r2SCAN+rVV10 predicts that P42/ncm AuI(001) on P21/c As2Se3(010) has a work of separation W_sep of 0.234 J/m², a minimum interfacial distance of 3.40 Å and an interfacial dipole shift of -0.0641 eV.
r2SCAN+rVV10 gives a HoN(100) [Fm-3m]/WSe2(0001) [P63/mmc] stack a work of separation W_sep of 0.552 J/m², a minimum interfacial distance of 3.18 Å and an interfacial dipole shift of -0.628 eV.
r2SCAN+rVV10 predicts that a Sr3V2O8(01-12) [R-3m]/NiF2(100) [P42/mnm] stack has a work of separation W_sep of 1.17 J/m², a minimum interfacial distance of 1.95 Å and an interfacial dipole shift of -1.61 eV.
r2SCAN+rVV10 gives a MgO(100) [Fm-3m]/BiOF(001) [P4/nmm] stack a work of separation W_sep of 0.611 J/m², a minimum interfacial distance of 2.11 Å and an interfacial dipole shift of -0.0277 eV.